formula	space group	system	functional	remark	result
amorphous SiO2 with 4.1 OH per nm²	-	acetic acid adsorbed, 1.45 nm² cell	transition-state theory on optB88-vdW//r²SCAN+rVV10	not checked against measurements; one patch of a glass that a learned potential made; the slab has a lower form	Arrhenius activation energy of molecular desorption (250 °C) 1.08 eV; log10 of the rate constant of molecular desorption in s⁻¹ (150 °C) 4.9; log10 of the rate constant of molecular desorption in s⁻¹ (250 °C) 7.4; log10 of the rate constant of molecular desorption in s⁻¹ (350 °C) 9.0; log10 of the rate constant of molecular desorption in s⁻¹ (450 °C) 10.2
ScSi (scandium silicide)	Cmcm	(001) slab, axes: 4.0 × 9.9 × 3.7 Å	r²SCAN+rVV10//rev-vdW-DF2	not checked against measurements	work function 3.76 eV
amorphous 3:1:1 indium-gallium-zinc oxide	-	O atom (bonded to 2 In and 1 Ga; 2.75 Å from the defect) at interstitial H (charge -1; as a hydroxyl; nearest metals In at 2.5 Å, Zn at 2.7 Å, In at 2.7 Å, In at 2.8 Å and Zn at 3.1 Å)	r2SCAN	such values missed their lab check; a learned potential made the glass; it may ionize in a larger cell; metals trap two of the electrons, and in HSE06 such forms are almost never as stable as charge +1	quadrupole coupling C_Q of ¹⁷O 3.10 MHz; field-gradient asymmetry η 0.24
ZnInGaO4 (zinc indium gallium oxide)	R3m	nitrogen substitutional on oxygen, ordered model, (3 Ga + 1 Zn)-coordinated O site, neutral, 1 unpaired electron, averaged over directions	r²SCAN + T-matrix and Boltzmann transport	this method missed its lab check; leaves out scattering by the defect's spin or reorientation; the real, disordered material conducts heat much less well	lattice thermal conductivity at 300 K (1e17 defects/cm³) 24.8 W/(m K); lattice thermal conductivity at 300 K (1e18 defects/cm³) 24.8 W/(m K); lattice thermal conductivity at 300 K (1e19 defects/cm³) 24.7 W/(m K); lattice thermal conductivity at 300 K (1e20 defects/cm³) 24.3 W/(m K); lattice thermal conductivity at 300 K (1e21 defects/cm³) 21.4 W/(m K)
sinoite (Si2N2O)	-	complex formed by a fluorine substitutional on oxygen and a nitrogen-on-oxygen antisite defect, charge 0, atom: N with 2 Si at 1.62 Å, part of the defect	r2SCAN	-	Bader charge of N (ground state) -2.23 e; change in the Bader charge of N (from the perfect crystal) 0.08 e
B31 NiSi	-	r2SCAN structure, axes b < a < c	PBEsol	-	mean Fermi velocity 7.23 ×10⁵ m/s
Heusler ScPd2Sn	Fm-3m	r2SCAN structure	LAK + Boltzmann transport with a constant relaxation time	the same calculation in r2SCAN missed its lab check on Hall coefficients for a constant mean free path	ordinary weak-field Hall coefficient at 295 K (negative if electron-like) 3.53 ×10⁻¹⁰ m³/C
wurtzite-structure AlN	-	(0001) film at 0% biaxial strain, uniform polarization reversal through the layered hexagonal structure	PBEsol	not checked against measurements	switching barrier 397.0 meV per formula unit
amorphous Al2O3 with 7.2 OH per nm²	-	reaction O-H* + Mo(PhEt)2 → O-Mo(PhEt)(PhEt·H)* (Mo(PhEt)2 = bis(ethylbenzene)molybdenum) at a full inhibitor layer of (dimethylamino)trimethylsilane (bound by SiMe3(NMe2) + H* → SiC3H9* + C2H7N; 2.7 per nm²), 1.11 nm² cell, gas at 10 Pa	transition-state theory on r²SCAN+rVV10	not checked against measurements; a spectator ligand has slipped on or left its metal; one patch of a glass that a learned potential made; the slab has a lower form; with estimated vibrations	log10 of the reverse rate constant in s⁻¹ (250 °C) 4.8
monoclinic HfO2	P21/c	Hg on Hf's site, net spin 0 μB at charge 0 and 1 μB at charge -1	r2SCAN	a lower electronic state was found; one vibration describes it poorly; from an extrapolated curve; such barriers missed their lab check, and real ones can be far lower	classical capture barrier from the configuration-coordinate curves (electron capture at charge 0) 0.01 eV
reaction MoO(PhEt)* → Mo(PhEt)* + O* on Mo(110)	-	PhEt: ethylbenzene	optB88-vdW//rev-vdW-DF2	the same calculation in rev-vdW-DF2 missed its lab check; the saddle has no imaginary mode on a rigid slab	activation barrier from the adsorbed reactant 0.75 eV
clean W(110)	-	reaction HfCl4 → HfCl3* + Cl* at a full inhibitor layer of bis(dimethylamino)dimethylsilane (bound by SiMe2(NMe2)2 → SiC4H12N* + C2H6N*; 1.3 per nm²), 1.48 nm² cell, gas at 10 Pa	transition-state theory on rev-vdW-DF2//r²SCAN+rVV10	not checked against measurements; from a constrained structure, not a true saddle; the inhibitors move aside, over an unknown barrier; the product can fall back, so it assumes a further step that takes 1 s; the top may be a constrained point on the way into the layer; with estimated vibrations	log10 of the net rate per site in s⁻¹, ignoring competing reactions (150 °C) -3.9; log10 of the net rate per site in s⁻¹, ignoring competing reactions (250 °C) -5.8; log10 of the net rate per site in s⁻¹, ignoring competing reactions (350 °C) -7.1
(001)-oriented polar orthorhombic Hf0.5Zr0.5O2 (space group Pca2_1) between short-circuited (110)-oriented molybdenum electrodes	-	8 cation planes thick, ordered alloy, bcc Mo strained to fit the film, abrupt single-domain model, polarization counted from cubic fluorite	TASK on r²SCAN+rVV10 geometries	the same calculation in r2SCAN+rVV10 missed its lab check; includes any change in the interface's bonding	change in the electron barrier on polarization switching (pointing away from the electrode minus toward it) 0.22 eV
H-terminated Si0.5Ge0.5(100)-(2×1) (one H per dimer atom)	-	band of the Mo-Cl stretch of Cl bonded to Mo (mixed with the skeletal bend at Mo bonded to Cl, two O and Si; one mode per cell) at the reacting site after the step Si-H* + MoO2Cl2 → Si-MoO2Cl* + HCl, 1.2 nm² cell	r²SCAN+rVV10	not checked against measurements; this method's intensities are noisy on Si and Ge, and weak ones by twofold or more; one random arrangement of the alloy; the product may have lower forms	infrared intensity (per cell, field normal to the surface) 7.2 km/mol
gas-phase dissociative ionization e⁻ + PH2(NHMe) → PH2⁺ + NHMe + 2 e⁻	-	-	PBE0-D3(BJ)//ωB97X-D3(BJ)	not checked against measurements	thermochemical threshold energy at 0 K 12.93 eV
amorphous 1:1:2 indium-gallium-zinc oxide	-	O atom (bonded to 1 Ga and 2 Zn at 1.81 to 2.00 Å), defect-free, quenched sample 3	LAK on r²SCAN geometries	such values missed their lab check; a learned potential made the glass	quadrupole coupling C_Q of ¹⁷O 3.86 MHz